First-principles data

tetragonal CaZn11 (space group I41/amd), V(Zn)^0 defect (site 3 of 3), 24-atom host supercell
functional: r2SCAN+D3(BJ)-ATM
near-Fermi-level density of states (DOS, window half-width ≈ 0.4 eV): 0.225 states/eV per atom

Y2Rh3Si (space group P63/mmc), (10-10) surface, 4.7 Å film
functional: DFT-r2SCAN
surface energy σ: 1.7 J m⁻²